Task: estimate the HSE06 on r²SCAN geometries result for an In atom (bonded to 5 O; 3.85 Å from the defect) at an O vacancy (charge +2; the missing O was bonded to 3 In and 1 Ga; nearest metals Ga at 2.1 Å, In at 2.5 Å, In at 2.5 Å, In at 2.6 Å and Zn at 2.8 Å) in amorphous multicomponent oxide with In, Ga and Zn cations in a mole ratio of 4:1:1 (remark: such values missed their lab check, which had only other elements; a learned potential made the glass; the sign means little, as η is near 1).
Answer: C_Q(¹¹⁵In) -394 MHz

Task: estimate the LAK on r²SCAN geometries result for an In atom (bonded to 5 O at 2.07 to 2.21 Å) in amorphous multicomponent oxide with In, Ga and Zn cations in a mole ratio of 2:3:1 (defect-free, quenched sample 1) (remark: such values missed their lab check, which had only other elements; a learned potential made the glass).
Answer: C_Q(¹¹⁵In) -141 MHz

Task: estimate the LAK on r²SCAN geometries result for an In atom (bonded to 6 O; 3.56 Å from the defect) at an O vacancy holding two H (charge +2; as one H on metal and a hydroxyl; the missing O was bonded to 4 In; nearest metals In at 1.9 Å, In at 2.2 Å, In at 2.3 Å, In at 2.5 Å and In at 3.7 Å) in a-In₂O₃ (remark: such values missed their lab check, which had only other elements; a learned potential made the glass).
Answer: C_Q(¹¹⁵In) 138 MHz

Q: What does DFT-r2SCAN give for an In atom (bonded to 4 O and 1 H; to 5 O without the defect; 1.97 Å from the defect) at interstitial H (charge -1; as H on metal; nearest metals Zn at 1.8 Å, In at 2.0 Å, Ga at 2.8 Å, Ga at 3.1 Å and In at 3.2 Å) in a-InGaZnO₄ (remark: such values missed their lab check, which had only other elements; a learned potential made the glass; usually not the lowest form at this charge)?
A: The C_Q(¹¹⁵In) is -199 MHz and the asymmetry ηQ of the quadrupole coupling tensor is 0.71.

Q: What does LAK on r²SCAN geometries give for an In atom (bonded to 5 O; 3.65 Å from the defect) at an O vacancy holding one H (charge -1; as H on metal; the missing O was bonded to 1 Ga and 2 Zn; nearest metals Ga at 1.5 Å, Zn at 1.7 Å, Zn at 1.8 Å, Zn at 2.7 Å and Ga at 3.3 Å) in amorphous In-Ga-Zn oxide (In:Ga:Zn = 1:3:6) (remark: such values missed their lab check, which had only other elements; a learned potential made the glass; metals trap two of the electrons, and in HSE06 such forms are almost never as stable as charge +1; the sign means little, as η is near 1)?
A: The C_Q(¹¹⁵In) is -128 MHz.

Task: estimate the DFT-r2SCAN result for an In atom (bonded to 5 O at 2.05 to 2.28 Å) in amorphous In-Ga-Zn oxide (In:Ga:Zn = 1:1:2) (defect-free, quenched sample 5) (remark: such values missed their lab check, which had only other elements; a learned potential made the glass).
Answer: C_Q(¹¹⁵In) 305 MHz and asymmetry ηQ of the quadrupole coupling tensor 0.15

Q: What does HSE06 on r²SCAN geometries give for an In atom (bonded to 5 O at 2.09 to 2.27 Å) in amorphous In-Ga-Zn oxide (In:Ga:Zn = 10:1:1) (defect-free, quenched sample 2) (remark: such values missed their lab check, which had only other elements; a learned potential made the glass)?
A: The C_Q(¹¹⁵In) is -133 MHz.

Q: What does DFT-r2SCAN give for an In atom (bonded to 4 O and 2 H; to 5 O without the defect; 2.05 Å from the defect) at an O vacancy holding two H (charge 0; as two H on metals; the missing O was bonded to 2 In and 1 Ga; nearest metals Ga at 1.8 Å, In at 2.1 Å, In at 2.4 Å, Ga at 3.4 Å and Zn at 3.5 Å) in amorphous multicomponent oxide with In, Ga and Zn cations in a mole ratio of 3:1:2 (remark: such values missed their lab check, which had only other elements; a learned potential made the glass)?
A: The C_Q(¹¹⁵In) is 99 MHz and the asymmetry ηQ of the quadrupole coupling tensor is 0.33.

Q: What does HSE06 on r²SCAN geometries give for an In atom (bonded to 5 O; 3.13 Å from the defect) at an O vacancy holding two H (charge +2; as one H on metal and a hydroxyl; the missing O was bonded to 3 In and 1 Zn; nearest metals Zn at 1.9 Å, In at 2.2 Å, In at 2.2 Å, In at 2.7 Å and Zn at 3.3 Å) in amorphous indium-zinc oxide (1:1 In:Zn) (remark: such values missed their lab check, which had only other elements; a learned potential made the glass; the structure isn't a minimum in HSE06)?
A: The C_Q(¹¹⁵In) is -320 MHz.

Q: What does HSE06 on r²SCAN geometries give for an In atom (with a share of the trapped electrons; neighbours O at 2.11, 2.12, 2.16, 2.36 and 2.44 Å; nearest metal In at 2.79 Å; 4.25 Å from the defect) at interstitial H (charge -1; as a hydroxyl; nearest metals Zn at 2.4 Å, Zn at 2.5 Å, Zn at 2.6 Å, Zn at 2.6 Å and Zn at 2.7 Å) in amorphous indium-zinc oxide (1:3 In:Zn) (remark: such values missed their lab check, which had only other elements; a learned potential made the glass; it may ionize in a larger cell; metals trap two of the electrons, and in HSE06 such forms are almost never as stable as charge +1)?
A: The C_Q(¹¹⁵In) is -164 MHz and the asymmetry ηQ of the quadrupole coupling tensor is 0.12.

Q: What does HSE06 on r²SCAN geometries give for an In atom (neighbours O at 2.05, 2.14, 2.17, 2.32, 2.42 and 2.42 Å; nearest metal Zn at 3.19 Å; 2.65 Å from the defect) at interstitial H (charge +1; as a hydroxyl; nearest metals In at 2.6 Å, In at 2.7 Å, In at 2.7 Å, Zn at 2.8 Å and Ga at 3.2 Å) in amorphous multicomponent oxide with In, Ga and Zn cations in a mole ratio of 2:1:1 (remark: such values missed their lab check, which had only other elements; a learned potential made the glass)?
A: The C_Q(¹¹⁵In) is -347 MHz and the asymmetry ηQ of the quadrupole coupling tensor is 0.64.

Q: What does DFT-r2SCAN give for an In atom (bonded to 5 O; to 6 O without the defect; 2.33 Å from the defect) at an O vacancy (charge +2; the missing O was bonded to 2 In and 2 Zn; nearest metals In at 2.2 Å, In at 2.3 Å, Zn at 2.4 Å, Zn at 2.8 Å and Zn at 3.0 Å) in amorphous multicomponent oxide with In, Ga and Zn cations in a mole ratio of 3:1:1 (remark: such values missed their lab check, which had only other elements; a learned potential made the glass)?
A: The C_Q(¹¹⁵In) is 223 MHz and the asymmetry ηQ of the quadrupole coupling tensor is 0.61.

Q: What does HSE06 on r²SCAN geometries give for an In atom (bonded to 6 O; 3.84 Å from the defect) at interstitial H (charge -1; as a hydroxyl; nearest metals In at 2.3 Å, Zn at 2.3 Å, In at 2.4 Å, In at 2.5 Å and In at 2.9 Å) in amorphous In-Zn oxide (In:Zn = 2:1) (remark: such values missed their lab check, which had only other elements; a learned potential made the glass; it may ionize in a larger cell; metals trap two of the electrons, and in HSE06 such forms are almost never as stable as charge +1; includes a lasting rearrangement of the glass)?
A: The C_Q(¹¹⁵In) is 268 MHz.

Task: estimate the DFT-r2SCAN result for an In atom (with a share of the trapped electrons; neighbours O at 2.18, 2.22, 2.24 and 2.34 Å; nearest metal Zn at 2.73 Å; 2.71 Å from the defect) at interstitial H (charge -1; as a hydroxyl; nearest metals Zn at 2.3 Å, Zn at 2.4 Å, In at 2.7 Å, In at 2.7 Å and In at 3.1 Å) in amorphous multicomponent oxide with In, Ga and Zn cations in a mole ratio of 5:1:6 (remark: such values missed their lab check, which had only other elements; a learned potential made the glass; metals trap two of the electrons, and in HSE06 such forms are almost never as stable as charge +1; includes a lasting rearrangement of the glass; the sign means little, as η is near 1).
Answer: C_Q(¹¹⁵In) 308 MHz and asymmetry ηQ of the quadrupole coupling tensor 0.93

Q: What does r²SCAN with semicore states give for an In atom (bonded to 6 O at 2.09 to 2.35 Å) in amorphous multicomponent oxide with In, Ga and Zn cations in a mole ratio of 5:1:3 (defect-free, quenched sample 4) (remark: such values missed their lab check, which had only other elements; a learned potential made the glass)?
A: The C_Q(¹¹⁵In) is -126 MHz.

Q: What does LAK on r²SCAN geometries give for an In atom (neighbours O at 2.09, 2.09, 2.10, 2.13 and 2.15 Å; nearest metal Ga at 3.20 Å; 2.33 Å from the defect) at an O vacancy (charge +2; the missing O was bonded to 3 In and 1 Ga; nearest metals Ga at 2.0 Å, In at 2.3 Å, In at 2.5 Å, In at 2.7 Å and In at 3.3 Å) in amorphous indium-gallium oxide (1:1 In:Ga) (remark: such values missed their lab check, which had only other elements; a learned potential made the glass)?
A: The C_Q(¹¹⁵In) is 298 MHz and the asymmetry ηQ of the quadrupole coupling tensor is 0.52.

Q: What does DFT-r2SCAN give for an In atom (with a share of the trapped electrons; neighbours O at 2.12, 2.13, 2.16 and 2.26 Å; nearest metal Zn at 3.07 Å; 1.88 Å from the defect) at an O vacancy (charge 0; the missing O was bonded to 3 In; nearest metals In at 1.8 Å, In at 1.9 Å, In at 2.5 Å, In at 3.2 Å and Zn at 3.5 Å) in amorphous multicomponent oxide with In, Ga and Zn cations in a mole ratio of 2:1:2 (remark: such values missed their lab check, which had only other elements; a learned potential made the glass)?
A: The C_Q(¹¹⁵In) is -67 MHz and the asymmetry ηQ of the quadrupole coupling tensor is 0.47.

Q: What does r²SCAN with semicore states give for an In atom (bonded to 6 O at 2.05 to 2.39 Å) in amorphous multicomponent oxide with In, Ga and Zn cations in a mole ratio of 2:2:1 (defect-free, quenched sample 3) (remark: such values missed their lab check, which had only other elements; a learned potential made the glass)?
A: The C_Q(¹¹⁵In) is 247 MHz.

Q: What does DFT-r2SCAN give for an In atom (bonded to 6 O at 2.10 to 2.24 Å) in amorphous indium-gallium oxide (2:1 In:Ga) (defect-free, quenched sample 1) (remark: such values missed their lab check, which had only other elements; a learned potential made the glass; the sign means little, as η is near 1)?
A: The C_Q(¹¹⁵In) is 113 MHz and the asymmetry ηQ of the quadrupole coupling tensor is 0.92.

Q: What does HSE06 on r²SCAN geometries give for an In atom (with a share of the trapped electrons; neighbours O at 2.07, 2.11, 2.14 and 2.50 Å; nearest metal Ga at 2.78 Å; 1.57 Å from the defect) at an O vacancy (charge 0; the missing O was bonded to 2 In and 1 Ga; nearest metals In at 1.6 Å, Ga at 1.9 Å, In at 2.0 Å, Ga at 3.2 Å and Ga at 3.2 Å) in amorphous multicomponent oxide with In, Ga and Zn cations in a mole ratio of 1:3:2 (remark: such values missed their lab check, which had only other elements; a learned potential made the glass)?
A: The C_Q(¹¹⁵In) is -182 MHz and the asymmetry ηQ of the quadrupole coupling tensor is 0.50.

Task: estimate the LAK on r²SCAN geometries result for an In atom (bonded to 5 O at 2.09 to 2.18 Å) in amorphous In-Ga-Zn oxide (In:Ga:Zn = 4:2:3) (defect-free, quenched sample 3) (remark: such values missed their lab check, which had only other elements; a learned potential made the glass).
Answer: C_Q(¹¹⁵In) 226 MHz

Q: What does DFT-r2SCAN give for an In atom (bonded to 5 O; 3.50 Å from the defect) at interstitial H (charge -1; as H on metal; nearest metals Ga at 1.6 Å, Ga at 2.4 Å, Ga at 2.7 Å, Ga at 2.8 Å and Zn at 3.4 Å) in amorphous multicomponent oxide with In, Ga and Zn cations in a mole ratio of 1:2:1 (remark: such values missed their lab check, which had only other elements; a learned potential made the glass; usually not the lowest form at this charge; the sign means little, as η is near 1)?
A: The C_Q(¹¹⁵In) is -251 MHz and the asymmetry ηQ of the quadrupole coupling tensor is 0.96.

Q: What does LAK on r²SCAN geometries give for an In atom (with a share of the trapped electrons; neighbours O at 2.20, 2.28 and 2.34 Å; nearest metal Ga at 3.21 Å; 1.92 Å from the defect) at an O vacancy (charge 0; the missing O was bonded to 2 In, 1 Ga and 1 Zn; nearest metals In at 1.9 Å, In at 2.2 Å, Ga at 2.4 Å, Zn at 3.0 Å and Zn at 3.4 Å) in amorphous multicomponent oxide with In, Ga and Zn cations in a mole ratio of 2:1:3 (remark: such values missed their lab check, which had only other elements; a learned potential made the glass; includes a lasting rearrangement of the glass)?
A: The C_Q(¹¹⁵In) is -285 MHz and the asymmetry ηQ of the quadrupole coupling tensor is 0.54.

Task: estimate the LAK on r²SCAN geometries result for an In atom (bonded to 6 O; 3.13 Å from the defect) at interstitial H (charge -1; as H on metal; nearest metals In at 1.9 Å, In at 2.0 Å, Ga at 3.0 Å, In at 3.1 Å and In at 3.4 Å) in amorphous indium-gallium oxide (3:1 In:Ga) (remark: such values missed their lab check, which had only other elements; a learned potential made the glass; usually not the lowest form at this charge; includes a lasting rearrangement of the glass).
Answer: C_Q(¹¹⁵In) -122 MHz